Computed values

Calculations on layered hexagonal (held flat) AlN with Be on 2.08% of the cation sites and O on 2.08% of the anion sites (stress-free, one quasi-random Al47BeN47O cell) with HSE06 on r2SCAN+rVV10 geometries (remark: not checked against measurements) yield a total energy relative to the wurtzite structure of 218.6 meV per formula unit. Calculations on the gas-phase reaction BiH2(NEt2) → BiH2(NHEt) + C2H4 with PBE0-D3(BJ) yield a magnitude of the imaginary frequency at the transition state of 1302 cm⁻¹, a RTS(C-H) for bond breaking of 1.640 Å, a RTS(N-C) for bond breaking of 1.533 Å and a d(N-H) of the forming bond in the transition state of 1.175 Å. Calculations on Ta(NtBu)(NMe2)3 adsorbed on bare Cu(111) (coverage 0.67 per nm², intact) with r2SCAN+rVV10 yield a total Bader charge summed over the adsorbate atoms, net of nuclear charge of 0.03 e and an adsorbate-induced work-function shift, Δφ of -1.20 eV. Calculations on CO/a-SiO2 (4.1 F nm⁻²) (0.69 intact molecules per nm²) with r2SCAN+rVV10 (remark: one small patch, and a learned potential made the glass; the surface is metastable, as it has a lower form) yield a surface deformation energy of 0.00 eV, a ΔE_def of the adsorbate of 0.00 eV, an interaction term of the adsorption energy, with adsorbate and surface in their deformed geometries of -0.20 eV, a dispersion component of the adsorption energy from the nonlocal correlation functional of -0.16 eV, a change in vibrational zero-point energy (ZPE) due to adsorption of 0.02 eV and a highest adsorbate harmonic frequency of 2187 cm⁻¹. Calculations on C2H6 adsorbed on the Mo(110)(2×1)-O surface with O in threefold hollows at 1/2 ML (0.89 intact molecules per nm²) with r2SCAN+rVV10 yield a min. nonbonded d(H···Mo), H in adsorbate, Mo in surface of 2.74 Å, a largest Δd(C-H) on adsorption of 0.011 Å and a largest C-C bond length change upon adsorption of -0.004 Å. Calculations on HfI4 adsorbed on a full inhibitor layer of ethanol (bound by EtOH + OH* → C2H5O* + H2O; 5.9 per nm²), less one molecule per cell, on amorphous HfO2 with 6.7 OH/nm² (lateral cell area: 1.19 nm²) with transition-state theory on ωB97M-V//r2SCAN+rVV10 (remark: not checked against measurements; one patch of a glass that a learned potential made; with estimated vibrations) yield an Arrhenius activation energy Ea,des for desorption of the intact molecule, T = 250 °C of 0.82 eV, a log10[k_des,mol (s⁻¹)] at 150 °C of 8.0, a log10[k_des,mol (s⁻¹)] at 250 °C of 9.9 and a log10[k_des,mol (s⁻¹)] at 350 °C of 11.2. Calculations on an unsupported 0.23-nm-thick nanosheet with (100) faces, made of ZrN (space group Fm-3m) (1 ML thick) with PBEsol + non-self-consistent spin-orbit coupling on rescaled r2SCAN geometries (remark: a slightly lower magnetic state may exist) yield a density of states at the Fermi level of 0.850 states/(eV atom). With RPBE, we obtain for Al2O3 (space group R-3c) (corundum structure, (0001)[1-100] shear, all other stress components relaxed) a true stress in shear at 17.5% strain of 12.8 GPa, a true stress in shear at 19.2% strain of 12.5 GPa and a true stress in shear at 21% strain of 12.0 GPa. Calculations on vacancy-compensated La-doped Pca2₁ HfO2, La on 6.25% of cation sites and vacancies on 1.56% of O sites (unstressed, disorder represented by a single Hf30La2O63 quasirandom cell) with HSE06 hybrid DFT (remark: not checked against measurements) yield a bulk modulus K (VRH) of 200 GPa and a shear modulus (Voigt–Reuss–Hill average) of 104 GPa. Calculations on a free-standing (10-10) film of 6 cation layers cut from wurtzite (P63mc) ZnO (2×1 cell, with 1 × (O added as a peroxide) on each face per 34 Å² cell) with r2SCAN+rVV10 (remark: not checked against measurements) yield a cation-plane spacing d(1–2), numbered from the outermost plane, mean of top and bottom of 2.779 Å, a cation-plane spacing d(2–3), numbered from the outermost plane, mean of top and bottom of 2.792 Å and a cation-plane spacing d(3–4), numbered from the outermost plane, mean of top and bottom of 2.796 Å. Calculations on the gas-phase dissociation NbMe3 → NbMe2 + CH3 with CCSD(T)//ωB97X-D3(BJ) (remark: not checked against measurements) yield a dissociation energy at 0 K of 2.80 eV. Calculations on BBB(ads) → B2(ads) + B(ads) on Si-terminated TaSi2(10-12) with harmonic transition-state theory on optB88-vdW//rev-vdW-DF2 (remark: the same calculation in rev-vdW-DF2 missed its lab check on barriers; the saddle has no imaginary mode on a rigid slab) yield a log10 of the reverse rate constant in s⁻¹ at 300 °C, per site at unit coverages of 8.9.